Calculated properties

Compound; Symmetry; Case; Method; Electron affinity [eV]
CaCN2; R-3m; (11-20) surface, 9.3 Å film; DFT-PBE; 1.59